Compound; Symmetry; Functional; Result
Ca2CoO4; No. 64; r2SCAN+U; "D_calc 4.26 g/cm3; energy relative to competing phases 50 meV/atom"
CaEuSi2N4; No. 82; r²SCAN; "D_calc 5.06 g/cm3; crystal binding energy relative to isolated atoms 5.47 eV per atom"